Computed values

formula  case  method  remark  initial-state O 1s binding-energy shift (relative to its element's mean in the defect-free film) [eV]  initial-state O 1s binding-energy shift (relative to the same atom without the defect) [eV]
a-InGaZnO₄ (low density, 5.24 g/cc)  O atom (bonded to 1 In and 2 Ga; 2.91 Å from the defect) at interstitial H (charge -1; as a hydroxyl; nearest metals Ga at 2.6 Å, In at 2.7 Å, In at 2.7 Å, In at 2.9 Å and Zn at 3.0 Å)  DFT (r2SCAN)  not checked against measurements; a learned potential made the glass; metals trap two of the electrons, and in HSE06 such forms are almost never as stable as charge +1; includes a lasting rearrangement of the glass; without the cell's charged background, about 0.2 eV higher per unit of positive charge; with the core hole its sign may differ  0.46  -0.01